r2SCAN-D4/SMD//B3LYP-D4 with no outer waters and a literature proton hydration energy run on dissociation of [Co(C2H3N3)(H2O)5]³⁺ into [Co(C2H3N3)(OH)(H2O)4]²⁺ and H⁺ in water, ligand, in any protonation state: 1,2,4-triazole (remark: the same calculation in ωB97M-V/SMD missed its lab check; the method's mean absolute error on like measurements is 4.0 log units) finished: dissociation constant (pKa, 25 °C) = -5.5
PBE0-D3(BJ)/SMD//B3LYP-D4 with 12 explicit outer waters run on aqueous-phase deprotonation reaction [Ga(C6H5O2)(H2O)4]²⁺ → [Ga(C6H4O2)(H2O)4]⁺ + H⁺, ligand, in any protonation state: catecholate (remark: the same calculation in ωB97M-V/SMD missed its lab check; the method's mean absolute error on like measurements is 2.2 log units) finished: dissociation constant (pKa, 25 °C) = -2.3